Simulation summary

1. 15R-SiC (R3m), Ti on Si's site, site 3a at 0 0 0.27, in the growth that favours it most: r²SCAN with HSE06 band edges formation energy (E_F = E_g/2) 2.37 eV
2. rock-salt MgSe, Mg interstitial, optimal growth conditions for forming the defect: r²SCAN with HSE06 band edges (remark: further charges may be stable) formation energy (E_F = E_g/2) 1.22 eV
3. Sr3BN3 (P4/mmm, no. 123), Sr vacancy, Wyckoff position 2h (0.5, 0.5, 0.29), at the chemical potential limit most favourable to the defect: r²SCAN with HSE06 band edges formation energy (E_F = E_g/2) 2.03 eV
4. ordered Cd0.5Zn0.5Se (I-42d, no. 122), Cd vacancy, optimal growth conditions for forming the defect: r²SCAN+rVV10 with HSE06 band edges (remark: further charges may be stable) formation energy (E_F = E_g/2) 1.50 eV